r2SCAN predicts that the (112) surface of Cu9Nb8O24 (C2/m) has a γ_surf of 0.72 J/m2.
r2SCAN gives the (0 1 0) NiCu2Ge surface (#59) (spin-paired calculation) a γ_surf of 1.31 J/m2.
r²SCAN+rVV10 gives the (1 0 3) Au2BaO2 surface (#141) (remark: may be polar) a γ_surf of 0.93 J/m2.
r²SCAN+rVV10 gives the (10-10) surface of In9Sn7OTe15 (R3m) a γ_surf of 0.36 J/m2.
r2SCAN predicts that the (100) surface of SrLaHfTaO7 (Imma) has a γ_surf of 1.30 J/m2.
r2SCAN gives the (0 0 1) ZnBa2S3 surface (#62) a γ_surf of 0.50 J/m2.
r2SCAN predicts that the (0 1 0) WTl2O6 surface (#60) has a γ_surf of 0.55 J/m2.
r²SCAN+rVV10 predicts that the (0001) AlGa11O18 surface (#143) has a γ_surf of 1.43 J/m2.
r2SCAN gives the (1 0 0) half-Heusler yttrium platinum antimonide surface a γ_surf of 1.20 J/m2.
r2SCAN predicts that the (1 1 1) AlZn7Cu16BiSi7Te32 surface (#8) (remark: may be polar) has a γ_surf of 0.34 J/m2.
r2SCAN gives the (0 0 1) Y4Ca5Ge10 surface (#38) (alt. termination) a γ_surf of 0.53 J/m2.
r2SCAN predicts that the (0001) Cu15Y2 surface (#166) has a γ_surf of 1.23 J/m2.
r²SCAN+rVV10 predicts that the (0 1 1) NiBa2H4 surface (#62) (spin-paired calculation) has a γ_surf of 0.80 J/m2.
r²SCAN+rVV10 gives the (0 1 0) NH4Mo6S12·3NH3 surface (#7) (remark: perhaps lowered by a distortion) a γ_surf of 0.24 J/m2.
r2SCAN gives the (3 1 -2) Cr4LiN5 surface (#12) a γ_surf of 1.29 J/m2.
r2SCAN gives the (1 -1 0) ZnCu3LiSi2S7 surface (#1) a γ_surf of 0.52 J/m2.
r2SCAN predicts that the (1 1 1) Co5Hf surface (#216) has a γ_surf of 2.47 J/m2.
r2SCAN predicts that the (11-20) W2Ta surface (#164) has a γ_surf of 3.26 J/m2.
r2SCAN predicts that the (101) surface of Be2Ge2As3P (C2) has a γ_surf of 1.02 J/m2.
r2SCAN gives the (10-11) MoScN2 surface (#194) a γ_surf of 1.22 J/m2.
r²SCAN+rVV10 predicts that the (0 1 2) La3Sb2N surface (#62) has a γ_surf of 0.82 J/m2.
r2SCAN gives the (0 0 1) CrTlGeSeS3 surface (#2) a γ_surf of 0.06 J/m2.
r2SCAN predicts that the (2 1 1) Ga2Ni12CoSb surface (#139) has a γ_surf of 2.01 J/m2.
r2SCAN gives the (1 0 0) Hf3ScN4 surface (#221) a γ_surf of 1.62 J/m2.
r²SCAN+rVV10 gives the (310) surface of Nb2IF4 (Im-3m) a γ_surf of 0.32 J/m2.
r2SCAN predicts that the (1 1 1) Pd7Hf surface (#225) has a γ_surf of 1.58 J/m2.
r²SCAN+rVV10 predicts that the (0 1 0) Al2Zn5HgCu2Te10 surface (#5) has a γ_surf of 0.45 J/m2.
r2SCAN predicts that the (01-11) Sn4Pt3Pd surface (#164) has a γ_surf of 1.18 J/m2.
r2SCAN gives the (0 0 1) AlPt8PdCo4Fe2 surface (#123) a γ_surf of 1.71 J/m2.
r2SCAN gives the (0001) Rh5In4Li2NaF30 surface (#147) a γ_surf of 0.40 J/m2.
r2SCAN predicts that the (0 1 1) HfCuRbSeS2 surface (#63) has a γ_surf of 0.45 J/m2.
r2SCAN predicts that the (1 0 0) AlMg8Si7As16 surface (#81) has a γ_surf of 0.73 J/m2.